Calculated properties

According to DFT-LDA, ScInAl₂O₆ (P-3m1) has a calculated direct gap E_g,dir of 3.099 eV.
According to EAM (force field), TaMo₆ (Fmmm) has a Voigt–Reuss–Hill shear modulus of 114.1 GPa, a Young's modulus E in the Hill approximation of 297.6 GPa, an energy per atom referenced to the I4/mmm structure of 3.12 meV atom⁻¹, a polycrystalline Poisson's ratio ν (Hill average) of 0.304, a longitudinal sound speed in the polycrystalline material of 5.995 km s⁻¹ and a transverse elastic wave velocity in the polycrystal of 3.179 km s⁻¹.
At the N12 level, In₅GaSb₅As (P3m1) ((0001) plane strained biaxially by +1.5%) shows a volume of 33.4 A^3/atom.
At the BLYP level, AlVO₄ (Cmcm) shows a volume of 11.5 A^3/atom.
According to SCAN+rVV10, FeRhPt (P4/nmm) has a calculated E_g of 0.00 eV.
According to PBEsol+U, ZrTiO₄ (I4₁md) (P = 12 GPa) has a volume of 11.0 A^3/atom.
At the r2SCAN+D3(BJ) level, C₆H₃I₂NSe₃ (P-1) (uniaxial strain ∥ [010]: -1.5%) shows a unit-cell parameter a of 7.280 angstrom, a b-axis lattice constant of 7.988 angstrom, a cell parameter along the c axis of 10.03 angstrom, a ρ of 3.551 g/cm^3, an average distance from each atom to its closest neighbor of 1.484 angstrom and a distance from iodine to the closest atom in its first coordination shell of 2.106 angstrom.
According to PBEsol+SOC, TiTa4Fe5 (P4/mmm) (-2.4% biaxial strain in the (001) plane) has a density of states N(E) averaged over approximately E_F ± 0.2 eV of 0.819 states/eV per atom, a maximum local spin moment of 1.018 μ_B and a max. abs. orbital moment on a single atom of 0.039 μ_B.
At the HSE06 hybrid DFT level, Pd₆SbTe₂ (I4mm) shows a density of states N(E) averaged over approximately E_F ± 0.2 eV of 0.331 states/eV per atom.
According to AM05, Tl2YBiS4 (P2/m) has an elastic Debye temperature θ_D of 222.2 K.
At the HSE06 hybrid DFT level, CaCoS2O8 (C2/m) shows a calculated E_g of 4.97 eV.
At the SCAN+rVV10 level, Ca₂YSbO₆ (Fm-3m) shows an E_f of -2.87 eV per atom.